Simulation summary

rev-vdW-DF2//r²SCAN+rVV10 gives the ligand transfer F* + AlCl(CH3)2 → Cl* + AlF(CH3)2, which hands Cl to a top Hf atom (originally bonded to 5 F and 3 O) on fluorinated monoclinic HfO2(-111), with 18.3 F per nm² (1.31 nm² cell) (remark: not checked against measurements; the starting site has a lower form; the surface is metastable, as it has a lower form) an energy of the most stable bound configuration located relative to reactants at infinite separation of -1.37 eV.